Calculated properties

Ag1 In3 Zr5 (space group P6_3/mcm), r2SCAN lattice parameters and atomic positions | HSE06 + Boltzmann transport with a constant mean free path (remark: not checked against measurements) | relative resistivity change in a transverse magnetic field (orbital effect, averaged over three axes, B times mean free path of 100 T nm): 5.2 % | relative resistivity change in a transverse magnetic field (orbital effect, averaged over three axes, B times mean free path of 1000 T nm): 120 % | orbital LMR at B × MFP = 100 T nm (mean of three axes): 3.4 % | orbital LMR at B × MFP = 1000 T nm (mean of three axes): 45 %
Ba1 Ru4 Sb12 (space group Im-3), r2SCAN lattice parameters and atomic positions | LAK + Boltzmann transport with a constant relaxation time (remark: the same calculation in r2SCAN missed its lab check on Hall coefficients for a constant mean free path; the mean Hall coefficient's sign depends on the scattering that is assumed) | ordinary Hall coefficient for ωcτ ≪ 1 at 295 K (RH < 0 for electrons): -3.00 ×10⁻¹⁰ m³/C